Q: What does PBEsol give for the polar Pca2₁ phase of HfO2 with 6.25 cat.% Nd and compensating vacancies on 1.56% of O sites (in-plane lattice fixed to the polar phase's (001) plane at -2% biaxial strain, most stable orientation of this phase, one Hf30Nd2O63 special quasirandom structure) (remark: not checked against measurements; 4f levels left out)?
A: The calculated electronic band gap (counting any defect levels) is 3.47 eV.

Task: estimate the HSE06 on r2SCAN+rVV10 geometries result for wurtzite AlN with Ca on 16.7% of the cation sites and Zr on 16.7% of the cation sites ((0001) film at -3% biaxial strain, one quasi-random Al32Ca8Zr8N48 cell, uniform polarization reversal through the layered hexagonal structure).
Answer: calculated electronic band gap (at the transition state) 2.36 eV

Q: What does HSE06 on r2SCAN+rVV10 geometries give for wz-ZnS with a cation-site Mg concentration of 8.33% (zero stress, single Zn44Mg4S48 SQS, lowest-energy unconstrained switching path found, 48 f.u. reversed)?
A: The calculated electronic band gap (at the transition state) is 3.53 eV.

Q: What does PBEsol give for zinc blende Zn0.67Mg0.33O doped with Sc on 8.33% of cation sites, charge-compensated by cation vacancies on 4.17% of cation sites (zero external stress, random alloy modelled by one Zn26Mg16Sc4O48 SQS) (remark: the same calculation in HSE06 missed its lab check)?
A: The calculated electronic band gap (counting any defect levels) is 1.34 eV.

Task: estimate the HSE06 on r2SCAN+rVV10 geometries result for an anatase TiO2 supercell of 12 formula units with 2 Zn and 4 Sb substituting for Ti (lowest arrangement found, stress-free, space group Cc) (remark: not checked against measurements).
Answer: calculated electronic band gap 4.56 eV

Task: estimate the r2SCAN+rVV10 result for the polar Pca2₁ phase of Hf0.5Zr0.5O2 with 6.25 cat.% Sr and compensating vacancies on 3.12% of O sites (in-plane lattice fixed to the polar phase's (001) plane at +2% biaxial strain, most stable orientation of this phase, one Hf15Zr15Sr2O62 special quasirandom structure) (remark: not checked against measurements).
Answer: calculated electronic band gap (counting any defect levels) 4.02 eV

Q: What does HSE06 give for polar o-ZrO2 co-doped with cation-site Y (3.12%) and anion-site Cl (1.56%) (zero external stress, random alloy modelled by one Zr31YO63Cl SQS) (remark: not checked against measurements)?
A: The calculated electronic band gap (counting any defect levels) is 5.40 eV.

Q: What does HSE06 on r2SCAN+rVV10 geometries give for polar orthorhombic (Pca21) Hf0.5Zr0.5O2 with N on 3.12% of the anion sites and compensating vacancies on 1.56% of the O sites ((111) film at -2% biaxial strain, one quasi-random Hf16Zr16O61N2 cell) (remark: not checked against measurements)?
A: The calculated electronic band gap (counting any defect levels) is 4.69 eV.

Task: estimate the HSE06 result for tetragonal (P42/nmc) Hf0.5Zr0.5O2 with Tb on 6.25% of the cation sites and compensating vacancies on 1.56% of the O sites (stress-free, one quasi-random Hf15Zr15Tb2O63 cell) (remark: not checked against measurements; 4f levels left out).
Answer: calculated electronic band gap (counting any defect levels) 5.84 eV

Task: estimate the HSE06 on r2SCAN+rVV10 geometries result for wurtzite Al0.67Sc0.33N in which Si replaces 2.08% of the cations and C replaces 2.08% of the anions (zero stress, single Al31Sc16SiCN47 SQS, lowest-energy unconstrained switching path found, 48 f.u. reversed).
Answer: calculated electronic band gap (at the transition state) 3.82 eV

Q: What does r2SCAN give for Ca-Ta co-doped m-ZrO2 (P21/c), 6.25 cat% Ca and 12.5 cat% Ta (zero external stress, random alloy modelled by one Zr26Ta4Ca2O64 SQS) (remark: not checked against measurements)?
A: The calculated electronic band gap (counting any defect levels) is 3.97 eV.

Q: What does r2SCAN give for Ti:HfO2 in the antipolar Pbca phase, 6.25 cation% Ti (in-plane lattice fixed to the polar phase's (001) plane at +2% biaxial strain, most stable orientation of this phase, one Hf30Ti2O64 special quasirandom structure) (remark: not checked against measurements)?
A: The calculated electronic band gap (counting any defect levels) is 3.33 eV.

Task: estimate the HSE06 on r2SCAN+rVV10 geometries result for wurtzite-phase Al0.75Sc0.25N in which arsenic occupies 2.08% of the anion positions (zero external stress, random alloy modelled by one Al36Sc12N47As SQS) (remark: this method missed its lab check).
Answer: calculated electronic band gap (counting any defect levels) 3.85 eV

Q: What does PBEsol give for Pca2₁ HfO2 with Y on 6.25% and P on 6.25% of the cation sites (zero external stress, random alloy modelled by one Hf28Y2P2O64 SQS) (remark: not checked against measurements)?
A: The calculated electronic band gap (counting any defect levels) is 4.18 eV.

Q: What does HSE06 on r2SCAN+rVV10 geometries give for a 6-layer stack of BN in Ab Ca Ab Bc Ab Bc stacking (sites lettered from the bottom, anions in capitals) (remark: not checked against measurements)?
A: The calculated electronic band gap is 5.54 eV.

Q: What does r2SCAN give for the SnS-type monolayer SnSiS2 with Si and S in the upper half and Sn and S in the lower half (relaxed from a polar initial structure) (remark: not checked against measurements; another form is lower than the polar one)?
A: The calculated electronic band gap is 1.22 eV.